Calculated properties

MnPaU3N8 (I4mm), neutral N vacancy, N-rich | DFT (r2SCAN) | ΔEf 0.6 eV
MgRh3Ga2 (P-3m1), neutral Ga vacancy, Ga-rich | DFT (r2SCAN) | ΔEf 3.5 eV
Na2Mo3Se4 (P-1), neutral Se vacancy, Se-rich | DFT (r2SCAN) | ΔEf 3.3 eV
RbKTa2Te2O12 (#44), neutral O vacancy, O-rich | hybrid DFT (HSE06) | ΔEf 2.3 eV
Sc6TeO12 (#148), neutral O vacancy, O-rich | DFT (r2SCAN) | ΔEf 3.4 eV
ScTiN (F-43m), neutral N vacancy, N-rich | DFT (r2SCAN) | ΔEf 5.1 eV
PtGeSe4 (#10), neutral Se vacancy, Se-rich | r2SCAN+D4 | ΔEf 1.7 eV
Hg2Cd5Zn2Te3Se6 (#5), neutral Cd vacancy, Cd-rich | r2SCAN+rVV10 | ΔEf 2.3 eV
YMnBi2 (P63/mmc), neutral Mn vacancy, Mn-rich | DFT (r2SCAN) | ΔEf 0.6 eV
FeGa7(BAs4O16)(AsO4)5 (#5), neutral O vacancy, O-rich | r2SCAN+U | ΔEf 2.4 eV
BaIrAs2 (#12), neutral Ba vacancy, Ba-rich | DFT (r2SCAN) | ΔEf 4.2 eV
FeCu2Al7 (P4/mnc), neutral Fe vacancy, Fe-rich | DFT (r2SCAN) | ΔEf 2.4 eV
LiZnN (#216), neutral N vacancy, N-rich | DFT (r2SCAN) | ΔEf 2.5 eV
Sr2MgCdAs2Te (#160), neutral Te vacancy, Te-rich | r2SCAN+rVV10 | ΔEf 4.4 eV
Ni2CuAl3 (#65), neutral Cu vacancy, Cu-rich | DFT (r2SCAN) | ΔEf 0.3 eV
fergusonite GdTaO4 (#15), neutral O vacancy, O-rich | DFT (r2SCAN) | ΔEf 6.3 eV
V4GaC3 (P63/mmc), neutral C vacancy, C-rich | DFT (r2SCAN) | ΔEf 0.3 eV
Pt11Ge6 (#38), neutral Pt vacancy, Pt-rich | DFT (r2SCAN) | ΔEf 0.2 eV
2H-MoTe2 (P63/mmc), neutral Te vacancy, Te-rich | r2SCAN+rVV10 | ΔEf 2.8 eV
K12Hg2BiTe5 (#166), neutral Te vacancy, Te-rich | r2SCAN+rVV10 | ΔEf 3.9 eV
LuHgHf2N2 (P63/mmc), neutral N vacancy, N-rich | DFT (r2SCAN) | ΔEf 4.6 eV
Ca6Sc15Th2HfO32 (Pm), neutral O vacancy, O-rich | DFT (r2SCAN) | ΔEf 6.3 eV
Pt2GaSe6 (#12), neutral Se vacancy, Se-rich | r2SCAN+D4 | ΔEf 0.8 eV
ZnGeP2 (#82), neutral Zn vacancy, Zn-rich | DFT (r2SCAN) | ΔEf 3.3 eV